Computed values

Task: estimate the BEEF-vdW result for CoScSiC in Pmc2<sub>1</sub>, No. 26.
Answer: computed VBM–CBM gap 0.00 eV

Task: estimate the rVV10 result for C<sub>5</sub>H<sub>6</sub>N<sub>2</sub>O<sub>5</sub> in P-1, No. 2 (at a pressure of 2 GPa).
Answer: computed VBM–CBM gap 2.24 eV

Task: estimate the HSE06+D3(BJ) result for Zr<sub>3</sub>S<sub>2</sub>Te<sub>2</sub>Se<sub>2</sub> in P1, No. 1 (53% unlike-species pairs, P1 ordering).
Answer: computed VBM–CBM gap 0.65 eV

Q: What does LDA give for Ca<sub>2</sub>N<sub>2</sub>S in C2/c, No. 15 (at a pressure of 8 GPa)?
A: The computed VBM–CBM gap is 0.00 eV.